Simulation summary

We ran GGA-PBEsol on CdSiPBi in I2_12_12_1, no. 24 (under uniaxial strain of +2.4% in the [010] direction) and found that its ΔE vs. the undeformed cell is 2.239 meV atom⁻¹ and its uniaxial tensile stress (negative in compression) is 1.164 GPa. When Ba4P2O in Cmce, no. 64 (+1% biaxial strain parallel to (001), zero out-of-plane strain) is calculated with GGA-PBEsol, the ΔE vs. the undeformed cell is 1.731 meV atom⁻¹ and the average in-plane stress (σ_xx + σ_yy)/2 (tensile > 0) is 0.890 GPa. We ran GGA-PBEsol on Sn2LiI5 in C2, no. 5 (under uniaxial strain of +1% in the [100] direction) and found that its ΔE vs. the undeformed cell is 0.201 meV atom⁻¹ and its uniaxial tensile stress (negative in compression) is 0.169 GPa. When PbSnSSe in P2/m (-1.5% uniaxial strain along [100], other dimensions held) is calculated with GGA-PBEsol, the ΔE vs. the undeformed cell is 1.840 meV atom⁻¹ and the uniaxial tensile stress (negative in compression) is -1.535 GPa. We ran r²SCAN on LiCaRuGa3 in R3m (+1.5% biaxial strain in the (0001) plane, other dimensions held) (remark: doubtful: two programs disagree under PBEsol) and found that its ΔE vs. the undeformed cell is 4.309 meV atom⁻¹. When Al3B2P3As2 in R3m, no. 160 (-0.75% biaxial strain parallel to (0001)) is calculated with r²SCAN, the ΔE vs. the undeformed cell is 1.313 meV atom⁻¹ and the average in-plane stress (σ_xx + σ_yy)/2 (tensile > 0) is -1.597 GPa. When Co2VNbTi8 in I4/mmm, no. 139 (+3% biaxial strain parallel to (001), zero out-of-plane strain) is calculated with MACE-MPA-0 (machine-learned potential), the ΔE vs. the undeformed cell is 23.02 meV atom⁻¹ and the average in-plane stress (σ_xx + σ_yy)/2 (tensile > 0) is 7.322 GPa. When Zn5MgS3Se3 in P3m1, no. 156 (+1.2% biaxial strain parallel to (0001)) is calculated with OFR2, the ΔE vs. the undeformed cell is 2.321 meV atom⁻¹ and the average in-plane stress (σ_xx + σ_yy)/2 (tensile > 0) is 1.686 GPa. We ran PET-OMat-S (machine-learned potential) on Si2CGe in P3m1, no. 156 (+1.6% biaxial strain parallel to (0001)) and found that its ΔE vs. the undeformed cell is 3.691 meV atom⁻¹ and its average in-plane stress (σ_xx + σ_yy)/2 (tensile > 0) is 2.397 GPa. We ran GGA-PBEsol on Cd3Ca2Se4Te in Cm, no. 8 (under uniaxial strain of +2.25% in the [100] direction) and found that its ΔE vs. the undeformed cell is 2.795 meV atom⁻¹ and its uniaxial tensile stress (negative in compression) is 1.585 GPa. We ran PBE0 on Ge2Sn2S3Se in R3m, no. 160 (shear strain of +1.12% between the [1-100] and [0001] directions) (remark: doubtful: it relaxed to a cell whose proportions differ from the given one's by over 8%) and found that its ΔE vs. the undeformed cell is 0.182 meV atom⁻¹ and its τ_shear is 0.226 GPa. We ran MACE-MPA-0 (machine-learned potential) on In3Ru in P4_2/mnm, no. 136 (under uniaxial strain of +2.4% in the [110] direction) and found that its ΔE vs. the undeformed cell is 4.832 meV atom⁻¹ and its uniaxial tensile stress (negative in compression) is 2.821 GPa.